Calculations on a kink in a step parallel to the [1-11] direction on the (110) facet of Ta (Im-3m) (no reconstruction, average of both kink types, obtained from the (17 14 -5) and (15 10 -3) vicinals with kink-kink distances of 12.3 and 10.4 Å and terrace widths of 9.6 and 9.1 Å) with DFT-PBEsol (remark: the same calculation in r2SCAN+rVV10 missed its lab check; not converged with the slab's thickness or the k-mesh) yield an energy cost of forming a single kink of 142 meV, an average thermal kink spacing estimated at 25 °C for non-interacting kinks of 35 nm, an average thermal kink spacing estimated at 200 °C for non-interacting kinks of 4.9 nm and an average thermal kink spacing estimated at 400 °C for non-interacting kinks of 1.9 nm.
With DFT-r2SCAN, we obtain for an In atom (bonded to 5 O; 3.89 Å from the defect) at an O vacancy holding one H (charge +1; as H on metal; the missing O was bonded to 3 Ga; nearest metals Ga at 1.7 Å, Ga at 2.0 Å, Ga at 2.3 Å, Ga at 3.3 Å and In at 3.5 Å) in amorphous indium-gallium oxide (1:1 In:Ga) (remark: not checked against measurements; a learned potential made the glass; without the cell's charged background, about 0.2 eV higher per unit of positive charge; with the core hole its sign may differ) an In 1s XPS binding energy shift (initial-state approximation) referenced to the mean of all In sites in the defect-free film of 0.01 eV and an initial-state contribution to the In 1s binding energy shift, referenced to the same atom with no defect present of -0.04 eV.
With DFT-r2SCAN, we obtain for interstitial O near the interface of Al2O3 on As-terminated In0.5Ga0.5As(001) (0.2 Å into the In0.5Ga0.5As from interface 1, the upper As-terminated (001) face of In0.5Ga0.5As against Al2O3, bonded to 1 Al + 1 As at charge +2, bonded to 1 Al + 1 As at charge 0) (remark: one site in one model; shallow levels aren't counted; includes a wider rearrangement of the stack) a sole stable charge state within the In₀.₅Ga₀.₅As band gap of 0.00 e.
Calculations on the vapor-phase ligand metathesis of IrCl(CO)₃ with SiH₂I₂ giving IrI(CO)₃ and SiH₂ClI with ωB97M-V//ωB97X-D3(BJ) yield an Eckart tunnelling factor κ at 100 °C for the highest TS of 1, an Eckart tunnelling factor κ at 200 °C for the highest TS of 1, an Eckart tunnelling factor κ at 300 °C for the highest TS of 1 and an Eckart tunnelling factor κ at 400 °C for the highest TS of 1.
Calculations on Mn on Ti's site in tetragonal SrTiO3 (I4/mcm) (net spin 3 μB at charge 0 and 4 μB at charge -1) with DD-r²SCAN + one-dimensional multiphonon theory with HSE06 coupling (remark: depends on the cell's size; may include a distortion of the host itself; other routes probably dominate; such values missed their lab check badly, and real capture can be far faster) yield a hole capture cross section by direct multiphonon emission at 300 K for the defect in charge state -1 of 1.6e-18 cm².
With DD-PBE0 on HSE06 geometries, we obtain for Si-site Pd in 4H-SiC (P6₃mc) (4H polytype, charge -1, spin 3/2, on the hexagonal site of Si, about C3v symmetry, nucleus: C with 4 Si at 1.87 to 1.89 Å, 4.77 Å from the atom with the most spin, mean of 6 alike) an isotropic ¹³C hyperfine coupling constant of 5.09 MHz, a ¹³C anisotropic hyperfine parameter b (A∥ = a + 2b) of 1.16 MHz and a spin density integrated over the atom's Voronoi cell of 0.029 electrons.
With detailed balance with unit sticking on r²SCAN+rVV10//rev-vdW-DF2, we obtain for cyclo[CH(SiI₃)CHCHCHCH]* on Co/Si-terminated CoSi₂(110) (remark: the same calculation in rev-vdW-DF2 missed its lab check on binding energies) a base-10 logarithm of the desorption rate constant in s⁻¹ at 200 °C of -0.4, a base-10 logarithm of the desorption rate constant in s⁻¹ at 300 °C of 3.2 and a base-10 logarithm of the desorption rate constant in s⁻¹ at 400 °C of 5.8.
Calculations on the band of the Si-O stretch of OH bonded to Si (mixed with the Si-O stretch of O bonded to Hf and Si; one mode per cell) at the reacting site before the step O-H* + (O)2HfCl2* → (O)3HfCl* + HCl (earlier: HfCl4 binds at O-H and loses Cl as HCl, then the grafted group loses Cl as HCl to another O-H) on amorphous SiO2 with 4.1 OH per nm² (1.5 nm² cell) with rev-vdW-DF2 (remark: not checked against measurements; one small patch, and a learned potential made the glass) yield a per-cell infrared absorption intensity for light polarized normal to the surface of 0.8 km/mol.
With DFT-HSE06, we obtain for Hf-site Ta adjacent to interstitial H in ordered Hf₀.₅Zr₀.₅O₂ (Pc) (polar orthorhombic phase, Hf and Zr in alternate (001) planes, charge +1, spin 1/2, about C1 symmetry, nucleus: Ta with 7 O at 2.01 to 2.31 Å, part of the defect and with the most spin) (remark: transition-metal guests' couplings missed their lab check; this charge is never the stable one; much of the isotropic part may be the PAW potential's error; the PAW potential made test molecules' isotropic parts too large; the orbital term is left out, and may be large; the isotropic part lacks core polarization; in a test radical the isotropic part was over 25% off the all-electron value) a Fermi contact term of the ¹⁸¹Ta hyperfine coupling of -443 MHz.
Calculations on an O atom (bonded to 4 Zn; 3.00 Å from the defect) at interstitial H (charge -1; as H on metal; nearest metals Zn at 1.6 Å, Zn at 2.4 Å, Zn at 2.4 Å, Zn at 2.7 Å and Zn at 3.2 Å) in amorphous indium-zinc oxide (1:3 In:Zn) with DFT-r2SCAN (remark: not checked against measurements; a learned potential made the glass; usually not the lowest form at this charge; includes a lasting rearrangement of the glass; without the cell's charged background, about 0.2 eV higher per unit of positive charge; with the core hole its sign may differ) yield an O 1s XPS binding energy shift (initial-state approximation) referenced to the mean of all O sites in the defect-free film of 0.00 eV and an initial-state contribution to the O 1s binding energy shift, referenced to the same atom with no defect present of -0.11 eV.
With r²SCAN on HSE06 geometries, we obtain for B-site Si adjacent to a vacant B site in BN (F-43m) (charge +1, spin 3/2, about Cs symmetry, nucleus: B with 4 N at 1.53 to 1.58 Å, 3.1 Å from the atom with the most spin, mean of 4 alike) (remark: in a test radical the isotropic part was over 25% off the all-electron value) an a_iso(¹¹B) of -7.81 MHz and an A_dip(¹¹B) (A∥ = A_iso + 2A_dip) of 1.01 MHz.
Calculations on a C atom (bonded to 3 H and N; one of 8 alike) of intact adsorbed Zr(NMe2)4 on bare Al(111) surface (coverage 0.91 × 10¹⁴ cm⁻²) with r²SCAN+rVV10 yield a shortest C–H bond length of 1.09 Å, a largest bonded C–H distance of 1.10 Å, a length of the C–N bond of 1.47 Å and a height relative to the topmost heavy atom of the surface before adsorption of 3.2 Å.